| Compound | Space group | Case | Functional | Calculated lowest direct band-gap energy E_dir [eV] |
|---|---|---|---|---|
| KCuO2 | C2/m | - | GLLB-SC | 2.199 |
| magnesium aluminate spinel | - | at 4.5 GPa | HSE06@PBE | 7.310 |